Simulation summary

When the NbF5 + HCl → NbClF4 + HF protolysis transition state in the gas phase (on the S = 0 spin surface) is calculated with ωB97X-D3(BJ), the Nb-F distance (breaking bond) is 2.08 Å, the Nb-F Mayer bond order (breaking bond) is 0.49, the H-Cl distance (breaking bond) is 1.52 Å, the H-Cl Mayer bond order (breaking bond) is 0.52, the Nb-Cl distance (forming bond) is 2.58 Å and the Nb-Cl Mayer bond order (forming bond) is 0.59.
We ran ωB97M-V//ωB97X-D3(BJ) on the gas-phase reaction PbI4⁻ → PbI3⁻ + I (remark: not checked against measurements) and found that its dissociation energy at 0 K is 0.81 eV.
We ran ωB97M-V//ωB97X-D3(BJ) on the gas-phase ion-pair formation e⁻ + ZrMeF → ZrMe⁺ + F⁻ + e⁻ (remark: not checked against measurements; a ground state's spin is unsure) and found that its thermochemical threshold energy at 0 K is 9.52 eV.
We ran DFT (PBEsol) on the Σ3 (112)[1-10] symmetric tilt CSL boundary in CsCl-type NiAl with Ni substituted by Al (one antisite per 0.80 nm² of boundary area) (remark: not checked against measurements) and found that its Rice-Wang change in the work of separation per antisite atom (negative if embrittling) (antisite atom at its most stable site on either fracture surface) is -1.31 eV.
When an isolated Sn⁰–Re⁰ atom pair (lowest-energy state found, with respect to the isolated atoms) is calculated with scalar-relativistic ωB97M-V (remark: not checked against measurements; lacks spin-orbit coupling, which matters here), the interaction energy (1.8 Å apart) is 8.638 eV, the interaction energy (2 Å apart) is 2.108 eV, the interaction energy (2.2 Å apart) is -0.572 eV and the interaction energy (2.4 Å apart) is -1.437 eV.
When the dissociation of [WO2(OH)(H2O)3]⁺ into [WO2(OH)2(H2O)2] and H⁺ in aqueous solution is calculated with ωB97M-V/SMD//B3LYP-D4 with 12 explicit outer waters plus a DLPNO-CCSD(T) correction found without them (remark: the same calculation in ωB97M-V/SMD missed its lab check; the method's mean absolute error on like measurements is 1.9 log units), the pKa at 25 °C is 2.6.
When electron-impact ion-pair formation from gas-phase SiCl3(NSi2H6) giving SiCl2(NSi2H6)⁺ and Cl⁻ is calculated with r²SCAN-D4//ωB97X-D3(BJ) (remark: not checked against measurements), the thermochemical threshold energy at 0 K is 8.08 eV.
We ran harmonic transition-state theory on r²SCAN+rVV10//rev-vdW-DF2 on the reaction CH2NH* → CH2N* + H* on Si-terminated C54-TiSi2(111) (remark: the same calculation in rev-vdW-DF2 missed its lab check on barriers) and found that its log10 of the forward rate constant in s⁻¹ (200 °C) is 0.4, its log10 of the forward rate constant in s⁻¹ (300 °C) is 2.6, its log10 of the forward rate constant in s⁻¹ (400 °C) is 4.2, its log10 of the backward rate constant in s⁻¹ (300 °C, per site at unit coverages) is 5.0 and its log10 of the reaction probability per collision from the gas (300 °C) is 0.0.